DFT results

## ordered AlP0.6As0.4 (I-4m2), neutral As vacancy (VAs), 50-atom cell, from the pure elements
MACE-MPA-0 (machine-learned potential) results
formation energy: 3.2 eV

## ordered AlAs0.5Sb0.5 (P3m1), neutral As on the Sb site (AsSb) (site 3 of 3), 48-atom cell, from the pure elements
r2SCAN+D4 results
remark: doubtful: it includes the strain energy of another functional's geometry
formation energy: -0.8 eV

## CaF2 (Fm-3m), neutral Li interstitial, 24-atom cell, F-rich
PBE results
formation energy: 2.8 eV

## Ag2Cu3Se4 (P-43m), neutral Ag vacancy (site 2 of 2), 36-atom cell, from the pure elements
PBE results
remark: doubtful: it includes the strain energy of another functional's geometry
formation energy: -1.4 eV

## SnSi5C6 (P3m1), neutral Si vacancy (VSi) (site 5 of 5), 36-atom cell, from the pure elements
vdW-DF results
remark: doubtful: it includes the strain energy of another functional's geometry
formation energy: 6.9 eV

## ordered In0.4Ga0.2Al0.4As (Cm), neutral As on the Al site (AsAl) (site 1 of 2), 30-atom cell, from the pure elements
PET-OMat-S (machine-learned potential) results
formation energy: 1.9 eV

## SrI2 (Fm-3m), neutral Sr vacancy, 24-atom cell, Sr-rich
RPBE results
formation energy: 6.6 eV

## WTiSi2 (Pmm2), neutral W vacancy (VW), 32-atom cell, from the pure elements
r2SCAN results
remark: doubtful: it includes the strain energy of another functional's geometry
formation energy: 1.5 eV

## GeSi7 (R3), neutral Ge-on-Si antisite (site 2 of 3), 32-atom cell, Ge-rich
r2SCAN results
remark: doubtful: it includes the strain energy of another functional's geometry
formation energy: 0.3 eV

## Si-I, neutral Li interstitial (Li_{i}), 54-atom cell, from the pure elements
WC results
remark: doubtful: it includes the strain energy of another functional's geometry
formation energy: 0.3 eV

## In5NP2As2 (Cm), neutral In-on-As antisite (site 2 of 2), 30-atom cell, from the pure elements
SCAN results
remark: doubtful: it includes the strain energy of another functional's geometry
formation energy: 1.8 eV

## MgZn2O3 (Imm2), neutral O vacancy (VO) (site 1 of 3), under +1% of biaxial strain in the (100) plane ({110} on the underlying cubic axes), 30-atom cell, from the pure elements
r2SCAN results
remark: doubtful: it includes the strain energy of another functional's geometry
formation energy: 4.3 eV

## Cs2CoNiCl6 (P-3m1), neutral Cl vacancy (VCl), 30-atom cell, from the pure elements
r2SCAN results
remark: doubtful: it includes the strain energy of another functional's geometry
formation energy: 2.7 eV

## HfGeO4 (Cmmm), neutral O vacancy (VO) (next to 1 Ge and 2 Hf), under -0.8% of biaxial strain in the (010) plane (on the ordered crystal's own axes), 24-atom cell, from the pure elements
PBEsol results
formation energy: 5.2 eV

## 2H-WSe2 (P63/mmc), neutral H interstitial (H_{i}), 24-atom cell, Se-rich
PBE results
remark: doubtful: it includes the strain energy of another functional's geometry
formation energy: 1.2 eV

## GaBN2 (P3m1), neutral N vacancy (VN) (next to 3 B and 1 Ga), 36-atom cell, from the pure elements
r2SCAN results
formation energy: 4.2 eV

## ZrTiN2 (R-3m), neutral N vacancy, 28-atom cell, from the pure elements
PBEsol results
formation energy: 3.1 eV

## InAl2P3 (Pmm2), neutral P vacancy (VP) (site 4 of 4), 24-atom cell, from the pure elements
r2SCAN results
formation energy: 4.9 eV

## chalcopyrite MgSiAs2 (I-42d), neutral Mg on the Si site (MgSi), 32-atom cell, from the pure elements
r2SCAN results
formation energy: 1.3 eV

## Bi5SbSeTe5 (P3m1), neutral Bi vacancy (VBi) (site 1 of 5), 36-atom cell, from the pure elements
PBE+D3(BJ) results
formation energy: 1.7 eV

## ordered TaW0.5Mo0.5C2 (Amm2), neutral W on the Ta site (WTa) (site 1 of 2), 24-atom cell, from the pure elements
PBEsol results
formation energy: 0.0 eV

## Cu6SeS5 (P3m1), neutral Cu vacancy (VCu) (site 6 of 6), 36-atom cell, from the pure elements
PBE results
formation energy: 0.8 eV

## ordered Mg0.5Zn0.5S0.75Se0.25 (P3m1), neutral Mg on the Zn site (MgZn) (next to 1 S and 3 Se), 32-atom cell, from the pure elements
optB88-vdW results
remark: doubtful: it includes the strain energy of another functional's geometry
formation energy: -1.3 eV

## ordered Zr0.2Ti0.8N (R-3m), neutral Zr vacancy (VZr), 40-atom cell, from the pure elements
WC results
remark: doubtful: it includes the strain energy of another functional's geometry
formation energy: 2.9 eV

## θ-Al2Cu (I4/mcm), neutral Cu vacancy, 24-atom cell, Cu-rich
SCAN results
remark: doubtful: it includes the strain energy of another functional's geometry
formation energy: 1.4 eV

## wurtzite MgTe, neutral H interstitial (H_{i}), 36-atom cell, Te-rich
PBEsol results
remark: doubtful
formation energy: 2.1 eV

## stannite-type Cu2ZnGeS4, neutral interstitial Cu (Cu_{i}), 32-atom cell, from the pure elements
PBEsol results
formation energy: 1.9 eV

## Nb (Im-3m), neutral N interstitial, 32-atom cell, from the pure elements
PBEsol results
remark: doubtful: it includes the strain energy of another functional's geometry
formation energy: -2.8 eV

## MnPd2 (Pnma), neutral Pd vacancy (VPd) (site 1 of 2), 24-atom cell, Mn-rich
PBEsol results
formation energy: 1.6 eV

## cubic SrTiO3 (Pm-3m), neutral Sr vacancy (VSr), 40-atom cell, from the pure elements
RPBE results
remark: doubtful: it includes the strain energy of another functional's geometry
formation energy: 7.7 eV

## ordered In0.4Ga0.6P0.6As0.4 (Cm), neutral P vacancy (VP) (next to 1 Ga and 3 In), 30-atom cell, from the pure elements
revPBE results
remark: doubtful: it includes the strain energy of another functional's geometry
formation energy: 2.3 eV

## ZrRuO4 (Cmmm), neutral Ru vacancy (VRu), 24-atom cell, from the pure elements
PBEsol results
remark: doubtful: it includes the strain energy of another functional's geometry
formation energy: 4.0 eV